r2SCAN+rVV10 predicts that the reaction [C6H5N]H* + Mo(NMe2)4 → [C6H5N]Mo(NMe2)3* + HNMe2 (Mo(NMe2)4 = tetrakis(dimethylamido)molybdenum) at a full inhibitor layer of aniline (bound by aniline + OH* → C6H6N* + H2O; 4.5 per nm²), less one molecule per cell, on non-crystalline Al₂O₃ with 7.2 surface OH groups per square nanometer (1.11 nm² periodic slab model) (remark: an unconfirmed saddle; its electronic state is in doubt; one patch of a glass that a learned potential made; the slab has a lower form) has a Bader charge of the reacting H atom at the transition state of 0.45 e and a Bader charge of the reacting Mo atom at the transition state of 1.87 e.
transition-state theory on ωB97M-V//r2SCAN+rVV10 gives BCl3 adsorbed on non-crystalline HfO₂ with 6.7 surface OH groups per square nanometer (1.19 nm² surface unit cell, gas-phase pressure of 10 Pa) (remark: not checked against measurements; includes a surface proton's move; one patch of a glass that a learned potential made) a log10 of the equilibrium fractional coverage by the intact molecule, ignoring reactions (250 °C) of 0.0.
RPBE ΔSCF on r2SCAN+rVV10 geometries gives an N atom (in C6H16N, which has no bond to the surface; bonded to H and 3 C; donating an H bond to O) of reacted NEt3 (turned into C6H16N (with H from the slab, with no bond to the surface)) on TiN(111), with a full layer of O in the places of the next N, and H on one O in three (coverage 1.08 per nm²) (remark: not checked against measurements; an idealized termination; other products may be lower; the hole is probably overscreened in this small cell; a charge-transfer final state, so the main line may lie higher) a core-level N 1s binding-energy shift (relative to N bonded to 3 C in gaseous NEt3, after adding the adsorbate-free surface's work function) of 1.85 eV.
ωB97M-V//ωB97X-D3(BJ) predicts that the gas-phase dipolar dissociation e⁻ + W(CO)₅(N₂) → W(CO)₄(N₂)⁻ + CO⁺ + e⁻ (remark: not checked against measurements) has a thermochemical threshold energy at 0 K of 14.17 eV.
PBEsol + Boltzmann transport with a constant mean free path gives RuTiGe (Ima2, No. 46) (r2SCAN-relaxed structure, c < a < b) (remark: the same calculation in r2SCAN missed its lab check; so anisotropic that a polycrystal's value can lie far from the mean) an apparent carrier density from the size of the mean Hall coefficient at 295 K of 3.18 ×10²² cm⁻³ and a Hall mobility at 295 K per nm of mean free path of 0.477 cm²/(V s).
B2GP-PLYP-D3(BJ)//ωB97X-D3(BJ) gives the reaction IF₃(g) → IF₂(g) + F(g) (remark: not checked against measurements) a bond dissociation energy at 0 K of 2.89 eV.
r2SCAN meta-GGA predicts that an unsupported 1.04-nm-thick nanosheet with (100) faces, made of AlRu (Pm-3m, No. 221) (7 atomic layers thick, Al-terminated top and bottom, top side covered with 5.6 ordered Cl adatoms per nm²) (remark: not checked against measurements) has an adsorption energy per Cl atom (against ½ Cl2, negative if bound, without zero-point energy) of -2.53 eV.
LAK + Boltzmann transport with a constant relaxation time predicts that PdAsS (P213) (r2SCAN structure) (remark: the same calculation in r2SCAN missed its lab check on Hall coefficients for a constant mean free path; the mean Hall coefficient's sign depends on the scattering that is assumed) has an ordinary weak-field Hall coefficient at 295 K (negative if electron-like) of -4.76 ×10⁻¹⁰ m³/C.
r2SCAN+rVV10 gives a t-ZrO₂ (112) slab in vacuum (P42/nmc, 8 cation layers) (5 adsorbed H₂O per face per 37 Å² surface unit cell, indices based on a 3.6 × 3.6 × 5.2 Å unit cell) (remark: not checked against measurements; it may have no barrier to the lower form; only metastable) a change from the bulk in the spacing between cation layers 1 and 2 (counted from the surface, mean of both faces) of -0.9 %, a change from the bulk in the spacing between cation layers 2 and 3 (counted from the surface, mean of both faces) of 2.7 %, a change from the bulk in the spacing between cation layers 3 and 4 (counted from the surface, mean of both faces) of -0.6 % and a change from the bulk in the spacing between cation layers 4 and 5 (counted from the surface, mean of both faces) of 1.4 %.
r2SCAN+rVV10 on rescaled r2SCAN geometries gives the H interstitial (Hᵢ) in TiSi₂ (Cmcm, No. 63) (another low-energy site, H with 2 Si and 2 Ti neighbors, 1.56 Å from the nearest ideal Si lattice position) (remark: not checked against measurements) a relative energy (above r2SCAN's most stable site, which has H next to 2 Si and 2 Ti; without zero-point energy) of 0.06 eV.
harmonic transition-state theory on rev-vdW-DF2 predicts that the reaction Rh(acac)3* → Rh(acac)2* + acac* on Si-terminated MnP-type RhSi(011) (axes b < a < c) precovered with 2.5 N(CH3)2 per nm² (1.58 nm² cell, acac: acetylacetonate) (remark: this method missed its lab check on clean surfaces' barriers; a lower path may have been missed; any barrier to entering the layer is left out; may be too fast, as any rise to the separated fragments isn't counted) has a log10 of the reaction probability per collision from the gas (300 °C, if the layer doesn't block it) of -9.6.
r2SCAN+rVV10 predicts that a free-standing rutile (P42/mnm) SnO₂(001) slab with 8 cation layers (before adsorption) (remark: not checked against measurements) has an effective coordination number in cation layer 1 (counted from the surface, mean of both faces) of 4.0, an effective coordination number in cation layer 2 (counted from the surface, mean of both faces) of 5.9, an effective coordination number in cation layer 3 (counted from the surface, mean of both faces) of 6.0 and an effective coordination number in cation layer 4 (counted from the surface, mean of both faces) of 6.0.
CCSD(T)//ωB97X-D3(BJ) predicts that the gas-phase dissociative ionization e⁻ + Hf(vinyl)Cl3 → Hf(vinyl)Cl2 + Cl⁺ + 2 e⁻ (remark: not checked against measurements) has a thermochemical threshold energy at 0 K of 18.14 eV.
rev-vdW-DF2 gives Al/Co-terminated CoAl(110) with an adlayer of O atoms (periodic surface cell of 0.91 square nanometres) a work function (1.1 per nm²) of 5.08 eV, a mean Bader charge per adsorbate (1.1 per nm²) of -1.49 e, a work function (4.4 per nm²) of 5.46 eV, a mean Bader charge per adsorbate (4.4 per nm²) of -1.50 e, a work function (6.6 per nm²) of 5.72 eV and a mean Bader charge per adsorbate (6.6 per nm²) of -1.47 e.
r2SCAN with half a core hole predicts that an O atom (neighbours In at 2.07 Å (which has 5 O), In at 2.10 Å (6 O), In at 2.10 Å (6 O)) in amorphous InGaZnO_x (In/Ga/Zn molar ratio 10/1/1) (pristine, quenched model 2, 1 eV broadening, energies calibrated against the measured ZnO peak) (remark: such values missed their lab check; a learned potential made the glass) has an onset of the O K-edge absorption (where the cross-section reaches 0.25 Mb) of 531.31 eV, a centroid of the O K-edge absorption (over 528 to 548 eV) of 538.17 eV, a peak energy of the O K-edge absorption (1st of 2 peaks) of 533.6 eV and a peak energy of the O K-edge absorption (2nd of 2 peaks) of 539.0 eV.
RPBE//rev-vdW-DF2 gives *CH₃CH₂CHCH₂ → *CH₃CHCHCH₂ + *H over Ru(10-15) (remark: not checked against measurements) a reaction energy (each species adsorbed separately) of -0.52 eV.
HSE06 ΔSCF on r2SCAN+rVV10 geometries gives a C atom (in C2H3O2; bonded to 2 O and C, and to La of the surface) of reacted acetic acid (split into C2H3O2 (on La) and H (on O)) on bare hexagonal La2O3(0001) (coverage 0.83 per nm²) (remark: its lab check passed, but had no case like this; other products may be lower; a little less sure, as it converged slowly) a core-level C 1s binding energy (from the vacuum level of the adsorbate-free surface, calibrated to one measured line) of 293.48 eV.
ωB97M-V/C-PCM//B3LYP-D4 gives the aqueous reaction HCl + Ga(OH)2(OGa(OH)2(H2O))(H2O) → GaCl(OH)2(H2O) + Ga(OH)3(H2O) (undissociated molecules at 1 mol/L in pure water, no explicit solvent) (remark: checked against only a few measurements) a Gibbs energy of reaction at 25 °C of -16.0 kJ/mol.
ωB97M-V//ωB97X-D3(BJ) gives the gas-phase dissociative ionization e⁻ + ZnMe(CF3) → Zn(CF3) + CH3⁺ + 2 e⁻ (remark: not checked against measurements) a thermochemical threshold energy at 0 K of 12.93 eV.
rev-vdW-DF2 predicts that Sb substituting for one Si atom at a depth of 3.0 Å in Co/Si-terminated CoSi(100) has a height of Sb above the clean surface's top atoms of -2.88 Å, a displacement of Sb from the lattice site of 0.10 Å, a distance from Sb to the nearest Co of 2.41 Å, a distance from Sb to the nearest Si of 2.77 Å, a Bader charge of Sb of 0.39 e and a largest displacement of a host atom of 0.30 Å.
RPBE ΔSCF on r2SCAN+rVV10 geometries predicts that a C atom (bonded to 3 H and C; one of 2 alike) of intact adsorbed 3-hexyne on half-monolayer (2×1) phase of O in triply coordinated sites on Mo(110) (0.89 nm⁻² coverage) (remark: not checked against measurements; a bond of the surface opens) has a core-level C 1s binding-energy shift (relative to C bonded to 3 H and C in gaseous hexyne, after adding the adsorbate-free surface's work function) of -1.19 eV.
B2GP-PLYP-D3(BJ)//ωB97X-D3(BJ) predicts that gaseous AsClBr (name: bromochloroarsenic) (remark: not checked against measurements) has a vertical ionization energy of 8.56 eV, an adiabatic ionization energy of 8.47 eV and a vertical electron affinity of 1.54 eV.
r2SCAN+rVV10 gives the ligand transfer O* + SO2Cl2 → O-SO2Cl* + Cl*, which hands Cl to a top Ga atom (originally bonded to 3 O) on unmodified β-Ga₂O₃(010) surface (in-plane supercell area: 1.37 nm2) (remark: not checked against measurements; the surface is metastable, as it has a lower form) an adsorption energy before reaction (negative if bound) of -1.09 eV and a reaction energy (from the separated reactants to the product) of -3.82 eV.
CCSD(T)//ωB97X-D3(BJ) gives the vapor-phase conversion of PtCl₂(CO) into Pt(C₂H₅)Cl₂I(CO) via CH₃CH₂I oxidative addition (remark: the same calculation in ωB97M-V missed its lab check on transition metals' reaction enthalpies) a reaction enthalpy at 298 K of -84.1 kJ/mol.
transition-state theory on HSE06-D3(BJ)//r2SCAN+rVV10 predicts that the reaction [C4H11N]* + MoO2Cl2 → [C4H11N]·MoO2Cl2 at a full inhibitor layer of butylamine (bound by BuNH2 → C4H11N*; 1.7 per nm²), less one molecule per cell, on amorphous Si3N4 with 4.3 NH2 and 4.3 NH per nm² (1.16 nm² cell, gas at 10 Pa) (remark: not checked against measurements; its edge-sharing tetrahedra may be unusually reactive; one patch of a glass that a learned potential made; the reference layer relaxed to a lower form; the slab has a lower form; with estimated vibrations) has a log10 of the rate constant of the reaction from the adsorbed state in s⁻¹ (400 °C) of -3.3.
r2SCAN meta-GGA gives interstitial O in a stack of a-SiO₂ between Ru(0001) electrodes, O-enriched by 1.1 per nm² (1.2 angstrom from the electrode's outer atomic plane at interface no. 1, 10.5×10¹³ per square centimetre) (remark: one site in one model; only its sign was checked against measurements) a shift of the electron barrier (positive if the effective work function rises) of 0.03 eV.
r2SCAN+rVV10 gives the etch step (*Si)Si(OH)3 + H2O(g) → *SiH + Si(OH)4(g) (H2O breaking the last Si-Si back bond; once the site has reacted with 2 H2O) on H-terminated Si₀.₅Ge₀.₅(100)-(2×1) with one H per dimer atom (Si center with initial d(Si–O) = 1.63, 1.64, 1.65 Å and d(Si–Si) = 2.36 Å, breaking the 2.36 Å bond, cell area 1.22 nm²) (remark: this method missed its lab check on barriers; may include the relief of strain in an etched pit; one random arrangement of the alloy) a reverse barrier (from the adsorbed products) of 2.58 eV.
PBEsol ΔSCF on r2SCAN+rVV10 geometries gives an F atom (in C2F3O2; bonded to C; one of 3 alike) of the adsorbed product of the step OH* + CF3COOH → O2CCF3* + H2O on amorphous SiO2 with 4.1 OH per nm² (coverage 0.69 per nm²) (remark: not checked against measurements; one small patch, and a learned potential made the glass; the surface is metastable, as it has a lower form; the product may have lower forms) a core-level F 1s binding-energy shift (relative to F bonded to C in gaseous CF3COOH) of -0.60 eV.
r2SCAN+rVV10 predicts that the ligand transfer F* + SiHCl(CH3)2 → Cl* + SiHF(CH3)2, which hands Cl to a top Al atom (originally bonded to 6 F) on alpha-AlF₃ (01-12), 6-fold coordinated site (in-plane supercell area: 1.92 nm2) (remark: not checked against measurements) has an adsorption energy before reaction (negative if bound) of -1.11 eV, a reaction energy (from the separated reactants to the separated products) of -0.04 eV, a reaction energy (from the separated reactants to the adsorbed products, before desorption) of -1.60 eV and a desorption energy of the gaseous product of 1.56 eV.
DFT-LDA predicts that polar orthorhombic (Pca21) HfO2 with Ti on 12.5% of the cation sites (stress-free, one quasi-random Hf28Ti4O64 cell, single domain, axis 1 the long one and 3 along the polarization as counted from fluorite) (remark: not checked against measurements; functionals disagree widely) has a piezoelectric constant e33 of -1.57 C/m².
r2SCAN+rVV10 predicts that Ge-doped wurtzite AlN with Ge on 12.5% of cation sites and charge-compensating vacancies on 4.17% of cation sites (stress-free, Al₄₀Ge₆N₄₈ SQS supercell, one configuration) has an effective coordination number of Al of 4.0, a mean bond length of Al of 1.886 Å, an effective coordination number of Ge of 3.8, a mean bond length of Ge of 1.858 Å, an effective coordination number of N of 3.8 and a mean bond length of N of 1.883 Å.
r2SCAN meta-GGA gives an O atom (bonded to 3 In; 3.49 Å from the defect) at an O vacancy holding two H (charge 0; as two H on metals; the missing O was bonded to 2 In and 1 Ga; nearest metals Ga at 1.8 Å, In at 2.3 Å, In at 2.4 Å, Ga at 3.2 Å and Ga at 3.4 Å) in amorphous InGaZnO4 of low density (5.24 g/cm³) (remark: not checked against measurements; a learned potential made the glass; with the core hole its sign may differ) an initial-state O 1s binding-energy shift (relative to its element's mean in the defect-free film) of 0.12 eV and an initial-state O 1s binding-energy shift (relative to the same atom without the defect) of -0.01 eV.